First-principles data

| formula | symmetry | system | method | remark | highest zone-center phonon [cm⁻¹] |
|---|---|---|---|---|---|
| InAu2AsSe4 | #82 | - | PET-OMat-S (machine-learned potential) | without LO-TO splitting | 180 |
| C2H6Cd | #14 | at 6 GPa | HSE06+D3(BJ) | without LO-TO splitting | 3234 |
| InNi2Cu2Lu | #115 | - | PET-OMat-S (machine-learned potential) | without LO-TO splitting | 292 |
| Sn3NbSSe7 | #156 | - | rVV10 | without LO-TO splitting | 296 |
| Mg2Ge2BiSb3 | C2 | - | PET-MAD-S 1.6 (machine-learned potential) | without LO-TO splitting | 262 |
| RuPd6Fe | #123 | - | MACE-MPA-0 (machine-learned potential) | without LO-TO splitting | 200 |
| W4Mn8TiTa3 | #221 | - | PET-OMat-S (machine-learned potential) | without LO-TO splitting | 282 |
| Pd2YCaAs2 | #164 | - | PET-OMat-S (machine-learned potential) | without LO-TO splitting | 226 |
| Rh5Mn | #65 | - | MACE-MPA-0 (machine-learned potential) | without LO-TO splitting | 213 |
| Al3ScS4F4 | #156 | - | SevenNet-0+D3(BJ) (machine-learned potential) | without LO-TO splitting | 790 |
| SnAgRhZr | #216 | - | MACE-MPA-0 (machine-learned potential) | without LO-TO splitting | 166 |
| RhCa2 | #62 | - | PET-OMat-S (machine-learned potential) | without LO-TO splitting | 216 |
| C16H10ZnN4O2 | #2 | at 1 GPa | PET-OMAD-S+D3(BJ) (machine-learned potential) | without LO-TO splitting | 3116 |
| Ge4SSe2Te | P4mm | - | PET-MAD-S 1.6 (machine-learned potential) | without LO-TO splitting | 260 |
| Ti2PSn | #194 | - | vdW-DF2 | without LO-TO splitting | 366 |
| ZnHgSSe | #10 | - | PBEsol | without LO-TO splitting | 261 |
| Hg2MgSTe2 | #8 | - | PET-OMAD-S (machine-learned potential) | without LO-TO splitting | 334 |
| ZnPb3Se3Te | #25 | - | PBEsol | without LO-TO splitting | 187 |
| ZrPt2Se6 | C2/m | - | PET-MAD-S 1.6+D3(BJ) (machine-learned potential) | without LO-TO splitting | 234 |
| GaTi5 | #65 | - | MACE-MPA-0 (machine-learned potential) | without LO-TO splitting | 198 |
| Pd2Ag2Ba2Sb3 | #119 | - | PBEsol | without LO-TO splitting | 199 |
| InAlCuAgSe4 | #82 | - | MACE-MPA-0 (machine-learned potential) | without LO-TO splitting | 331 |
| In5AgAuCu5 | #8 | - | SevenNet-l3i5 (machine-learned potential) | without LO-TO splitting | 215 |
| Pd8Mo | #139 | - | MEAM (force field) | without LO-TO splitting | 209 |
| InNiPtMg | #216 | - | PET-OMat-S (machine-learned potential) | without LO-TO splitting | 261 |
| Hg2Pt2Ga | C2/c | - | PET-OMat-S (machine-learned potential) | without LO-TO splitting | 281 |
| PbMgSe2 | #123 | - | SevenNet-0 (machine-learned potential) | without LO-TO splitting | 132 |
| CuNiCo | #156 | - | MACE-MPA-0 (machine-learned potential) | without LO-TO splitting | 245 |
| Cd2Hg4S3Se3 | P3m1 | - | PET-MAD-S 1.6+D3(BJ) (machine-learned potential) | without LO-TO splitting | 274 |
| BeCd2S2Se | #44 | - | PBEsol | without LO-TO splitting | 550 |
| Y2Rh6Al3B | P-6m2 | - | MACE-MPA-0 (machine-learned potential) | without LO-TO splitting | 458 |
| Ba6Mn2N6O | R-3 | - | r2SCAN | without LO-TO splitting | 836 |